| Crystal | Symmetry | Theory | Remark | Result |
|---|---|---|---|---|
| RhIr3 | Pm-3m, no. 221 | N12 | - | volume 14 Å³ per atom |
| Zn2Ir | P-62m, no. 189 | PET-MAD-S 1.6 (machine-learned potential) | without LO-TO splitting | ω_max(Γ) 241 cm⁻¹ |